Computed values

When platinum digermanide in Fm-3m (at the lattice parameters of PtSn2) is calculated with DFT-PBEsol, the near-Fermi-level density of states (DOS, window half-width ≈ 0.2 eV) is 0.543 states/eV per atom and the Fermi-surface average of v_F is 7.036 10⁵ m/s. When TiTa4 in R-3m (biaxially strained by -3.6% in the (0001) plane) is calculated with mBEEF, the near-Fermi-level density of states (DOS, window half-width ≈ 0.2 eV) is 1.522 states/eV per atom, the strain energy is 37.36 meV per atom and the avg. in-plane stress (+ = tension) is -9.247 GPa.